Ce2Fe3Ge9La (Fmm2, no. 42) (+0.5% biaxial strain in the (001) plane) was studied in r2SCAN meta-GGA, where its calculated E_gap equals 0.00 eV.
Within HSE03, CoFePd6 (P4/mmm, no. 123) (-1.5% biaxial strain in the (001) plane) is found to have a calculated E_gap of 0.00 eV.